| Formula | Case | Method | Remark | Result |
|---|---|---|---|---|
| α-quartz silica | complex of a C substitutional on O and a F substitutional on O, net spin 1 μB at charge +2 and 0 μB at charge +1, in a metastable form at charge +1 | DFT-HSE06 | one charge is never the lowest (negative U); the pair isn't bound at some charges; one vibration describes it poorly; such values missed their lab check | Huang–Rhys factor in charge state +2, starting from the geometry of charge state +1 45; energy of the effective phonon mode at charge +2, 1D configuration coordinate for the +2/+1 transition 47 meV; Huang–Rhys factor in charge state +1, starting from the geometry of charge state +2 55; energy of the effective phonon mode at charge +1, 1D configuration coordinate for the +2/+1 transition 37 meV; emission bandwidth at 0 K for electron capture by a center of charge +2 0.57 eV |
| baddeleyite-type hafnium oxide | complex of a S substitutional on O and a Ti substitutional on Hf, charge -2, spin 1, on the O site with 3 Hf at a mean 2.08 Å, about C1 symmetry, nucleus: O with 3 Hf at 2.09 to 2.21 Å and 1 Ti at 2.16 Å, 2.16 Å from the atom with the most spin | PBEsol on HSE06 geometries | - | ¹⁷O Fermi contact term 1.55 MHz; uniaxial hyperfine constant b of the oxygen-17 nucleus (A∥ = a + 2b) -1.65 MHz; ¹⁷O quadrupolar coupling constant CQ 0.41 MHz; atomic spin population (Voronoi partitioning) 0.052 electrons |